DFT (PBE) run on alpha-Ti, biaxial ε_∥ = -0.8%, (0001) plane finished: D(E) averaged from about 0.2 eV below to about 0.2 eV above E_F = 1.088 states/eV per atom, Fermi velocity averaged over the Fermi surface = 2.707 10⁵ m/s, energy relative to the unstrained structure = 1.428 meV/atom, avg. in-plane stress (+ = tension) = -1.644 GPa
DFT (PBEsol) run on ZnSiN2 (P-6m2) (remark: doubtful) finished: D(E) averaged from about 0.2 eV below to about 0.2 eV above E_F = 0.092 states/eV per atom
DFT (r2SCAN) run on Nb2W2Mo (Cm), biaxial ε_∥ = -1.5%, (001) plane finished: D(E) averaged from about 0.2 eV below to about 0.2 eV above E_F = 0.492 states/eV per atom, energy relative to the unstrained structure = 7.263 meV/atom, avg. in-plane stress (+ = tension) = -4.502 GPa
DFT (LDA) run on FePtNi (P3m1), +2% biaxial strain in the (0001) plane finished: D(E) averaged from about 0.2 eV below to about 0.2 eV above E_F = 0.923 states/eV per atom, Fermi velocity averaged over the Fermi surface = 3.734 10⁵ m/s, spin polarization P close to the Fermi level = -58.09 %, max. atomic spin moment m_s = 2.793 μ_B, energy relative to the unstrained structure = 14.58 meV/atom, avg. in-plane stress (+ = tension) = 9.081 GPa
DFT (LDA) run on rutile PtO2 (P42/mnm) finished: D(E) averaged from about 0.2 eV below to about 0.2 eV above E_F = 0.509 states/eV per atom
DFT (PBEsol) run on MnZn3 (P6_3/mmc), uniaxial strain ε = -1% along [1-100] finished: D(E) averaged from about 0.2 eV below to about 0.2 eV above E_F = 0.425 states/eV per atom, spin polarization P close to the Fermi level = -17.96 %, max. atomic spin moment m_s = 2.991 μ_B, energy relative to the unstrained structure = 0.468 meV/atom, uniaxial tensile stress (negative in compression) = -1.210 GPa; vs experiment: unstrained MnZn3 (α): ordered moment 2.5 μB (for Mn, neutron diffraction)
rev-vdW-DF2 run on PbI4 (P-43m) finished: D(E) averaged from about 0.2 eV below to about 0.2 eV above E_F = 0.996 states/eV per atom
DFT (r2SCAN) run on fluorite-type PtGa2 (Fm-3m), (001)-plane biaxial strain: +1.6%, cell clamped out of plane finished: D(E) averaged from about 0.2 eV below to about 0.2 eV above E_F = 0.371 states/eV per atom, Fermi velocity averaged over the Fermi surface = 10.94 10⁵ m/s, energy relative to the unstrained structure = 7.231 meV/atom, avg. in-plane stress (+ = tension) = 4.083 GPa
DFT (PBE) run on TiSnSe4, 2D sheet, biaxially strained in plane by +1% finished: D(E) averaged from about 0.2 eV below to about 0.2 eV above E_F = 0.230 states/eV per atom, energy relative to the unstrained structure = 1.314 meV/atom, mean in-plane 2D stress (positive = tensile) = 0.690 N/m
DFT (r2SCAN) run on FeSn (P6/mmm), same cell size and shape as FeGe finished: D(E) averaged from about 0.2 eV below to about 0.2 eV above E_F = 0.501 states/eV per atom, spin polarization P close to the Fermi level = -13.71 %, max. atomic spin moment m_s = 1.968 μ_B; vs experiment: unstrained FeSn (hexagonal, P6/mmm): ordered moment 1.5 μB (for Fe, neutron diffraction)
LDA (VWN) run on Fe2Co2Ni (R3m) finished: D(E) averaged from about 0.2 eV below to about 0.2 eV above E_F = 1.352 states/eV per atom, spin polarization P close to the Fermi level = -20.19 %, max. atomic spin moment m_s = 2.113 μ_B
WC run on Li3Ge (Fm-3m) finished: D(E) averaged from about 0.2 eV below to about 0.2 eV above E_F = 0.325 states/eV per atom, Fermi velocity averaged over the Fermi surface = 7.619 10⁵ m/s
DFT (LDA) run on Pd3Bi2Te2 (R-3m) finished: D(E) averaged from about 0.2 eV below to about 0.2 eV above E_F = 0.418 states/eV per atom
DFT (r2SCAN) run on AgInBi (Imm2), uniaxial strain ε = -2% along [010] finished: D(E) averaged from about 0.2 eV below to about 0.2 eV above E_F = 0.426 states/eV per atom, Fermi velocity averaged over the Fermi surface = 9.622 10⁵ m/s, uniaxial tensile stress (negative in compression) = -0.585 GPa
optB86b-vdW run on TiTaVSi6 (P2), +2% biaxial strain in the (100) plane, other dimensions held finished: D(E) averaged from about 0.2 eV below to about 0.2 eV above E_F = 0.321 states/eV per atom
SCAN run on Ba2RuSnO6 (P4/mmm) (remark: doubtful: the run may have ended in a false, metastable or unconverged electronic or spin state) finished: D(E) averaged from about 0.2 eV below to about 0.2 eV above E_F = 0.571 states/eV per atom, max. atomic spin moment m_s = 0.000 μ_B
DFT (PBEsol) run on ordered Zn0.5Cd0.5WO3 (R32), (0001)-plane biaxial strain: -4.5%, cell clamped out of plane finished: D(E) averaged from about 0.2 eV below to about 0.2 eV above E_F = 0.354 states/eV per atom, avg. in-plane stress (+ = tension) = -33.18 GPa
DFT (PBEsol) run on Ni4ZnO5 (Immm), -0.75% biaxial strain in the (001) plane finished: D(E) averaged from about 0.2 eV below to about 0.2 eV above E_F = 0.655 states/eV per atom, spin polarization P close to the Fermi level = -18.98 %, max. atomic spin moment m_s = 1.334 μ_B, energy relative to the unstrained structure = 0.363 meV/atom, avg. in-plane stress (+ = tension) = -0.734 GPa
DFT (LDA) run on Sn4C3Ge (R3m), biaxial ε_∥ = +1.6%, (0001) plane finished: D(E) averaged from about 0.2 eV below to about 0.2 eV above E_F = 0.119 states/eV per atom, avg. in-plane stress (+ = tension) = 3.126 GPa
DFT (r2SCAN) run on TaNb2B2 (P4/mbm) finished: D(E) averaged from about 0.2 eV below to about 0.2 eV above E_F = 0.252 states/eV per atom
DFT (LDA) run on Sc2GeTe4 (R3m), +4.5% shear strain between [1-100] and [0001] finished: D(E) averaged from about 0.2 eV below to about 0.2 eV above E_F = 0.232 states/eV per atom, energy relative to the unstrained structure = 3.902 meV/atom, shearing stress = 1.031 GPa
DFT (PBEsol) run on MnP-type NiSi (Pnma), at 10 GPa finished: D(E) averaged from about 0.2 eV below to about 0.2 eV above E_F = 0.232 states/eV per atom
revPBE run on TaAl2 (Fm-3m) finished: D(E) averaged from about 0.2 eV below to about 0.2 eV above E_F = 1.083 states/eV per atom, Fermi velocity averaged over the Fermi surface = 3.522 10⁵ m/s
r2SCAN+rVV10 run on CoSnH3 (Cmcm), under 4 GPa finished: D(E) averaged from about 0.2 eV below to about 0.2 eV above E_F = 0.321 states/eV per atom